Simulation summary

HSE gives a defect pair of a vacancy on the Si sublattice and C on the Si site in 4H-carborundum (4H polytype, charge -3, spin 1/2, on the hexagonal site of Si and the quasi-cubic site of Si, about Cs symmetry, nucleus: C with 4 C at 1.57 to 1.69 Å, part of the defect, 1.57 Å from the atom with the most spin) an isotropic ¹³C hyperfine coupling a of -30.3 MHz, an axial ¹³C hyperfine coupling b (A∥ = a + 2b) of 0.79 MHz, a net spin on the atom (in its Voronoi cell) of -0.013 electrons, a net s spin on the atom (in its PAW sphere) of -0.005 electrons and a net p spin on the atom (in its PAW sphere) of -0.022 electrons.